First-principles data

Compound	Space group	System	Functional	Remark	Result
UPt2Al3	#191	-	MACE-MPA-0 (machine-learned potential)	not the ground state	elastic constant C44 72.88 GPa; Poisson's ratio (Voigt–Reuss–Hill average) 0.289; longitudinal acoustic velocity (polycrystalline average) 4.525 km/s; transverse elastic wave velocity in the polycrystal 2.464 km/s; θD from the mean sound velocity 315.2 K
WAlO4	#65	-0.75% strain applied along the [010] axis	PET-OMAD-S (machine-learned potential)	-	E_strained − E_unstrained 0.717 meV per atom; uniaxial stress σ (positive in tension) -2.575 GPa
ZrHfO4	#166	-	SevenNet-l3i5 (machine-learned potential)	-	E_f -3.37 eV per atom
Pt5Co2Sn	#139	-	MACE-MPA-0 (machine-learned potential)	-	wavenumber of the lowest-lying optical phonon at the Brillouin zone centre (negative if imaginary) 62.74 cm-1